| Formula | Theory | Remark | Result |
|---|---|---|---|
| fluorite-type PrH2(110)/hexagonal Nb2GaC(0001) junction | r2SCAN+rVV10 | - | work of separation 2.07 J/m²; shortest distance across 2.02 Å; contact potential -2.98 eV |
| tetragonal SrWO4(001)/hexagonal ZnO(11-20) junction | r2SCAN+rVV10 | - | work of separation 1.29 J/m²; shortest distance across 1.98 Å; interface dipole 0.0635 eV |
| trigonal Ge2Sb2Te5(0001)/hexagonal MoSe2(0001) junction | r2SCAN+rVV10 | - | work of separation 0.273 J/m²; shortest distance across 3.64 Å; interface dipole -0.0442 eV |
| X1-La2SiO5(100)/orthorhombic Cd2GeAs4(001) junction | r2SCAN+rVV10 | - | work of separation 0.493 J/m²; shortest distance across 2.24 Å; interface dipole -1.17 eV |
| Fm-3m Cs2PtCl6(111) on Fm-3m PbF2(111) | r2SCAN+rVV10 | - | work of separation 0.301 J/m²; shortest distance across 2.81 Å; interface dipole -0.446 eV |
| bilayer SrHI | r2SCAN+rVV10 | - | work of separation 0.250 J/m²; shear stiffness 24.5 GPa/nm; gap between the layers' outermost nuclei 2.90 Å |
| hexagonal SrPd5(0001)/cubic LaRu2(111) junction | r2SCAN+rVV10 | - | work of separation 3.74 J/m²; shortest distance across 2.63 Å; contact potential 2.27 eV |
| cubic AlP(110)/cubic TlBr(110) junction | r2SCAN+rVV10 | - | work of separation 0.856 J/m²; shortest distance across 2.49 Å; interface dipole 1.21 eV |
| orthorhombic Ba2ZnAs2(010)/cubic AlAs(110) junction | r2SCAN+rVV10 | - | work of separation 0.567 J/m²; shortest distance across 2.56 Å; interface dipole -1.72 eV |
| tetragonal SrO2(001)/tetragonal SnO2(100) junction, fit 2 | r2SCAN+rVV10 | - | work of separation 0.328 J/m²; shortest distance across 2.48 Å; interface dipole -0.708 eV |
| Pnma Ru2Si(100) on P-3m1 CaZn2As2(0001) | r2SCAN+rVV10 | this method failed a lab check: work of separation | work of separation 2.90 J/m² |
| hexagonal AuSn(10-10)/hexagonal SrPd5(10-10) junction, fit 2 | r2SCAN+rVV10 | - | work of separation 2.95 J/m²; shortest distance across 2.53 Å; contact potential -0.923 eV |
| bcc Li(100)/hexagonal Ta4AlC3(0001) junction, fit 2 | r2SCAN+rVV10 | - | work of separation 2.18 J/m²; shortest distance across 2.55 Å; contact potential -1.40 eV |
| Pm-3m ErMg(110) on Pnma GeS(001) | r2SCAN+rVV10 | this method failed a lab check: work of separation | work of separation 2.14 J/m² |
| trirutile MgSb2O6(101)/rhombohedral Al2O3(01-12) junction | r2SCAN+rVV10 | - | work of separation 1.53 J/m²; shortest distance across 1.81 Å; interface dipole 0.713 eV |
| rhombohedral PdCoO2(01-15)/hexagonal MoC(10-10) junction | r2SCAN+rVV10 | - | work of separation 3.44 J/m²; shortest distance across 1.43 Å; contact potential -1.03 eV |